crystal  symmetry  functional  average distance from Ge to its 14 nearest neighbors [angstrom]
Mn3Al3Si2Ge  Fmm2  DFT-r2SCAN  2.689
orthorhombic Ru₄Al₃Ge₃  Cmmm  DFT-r2SCAN  2.798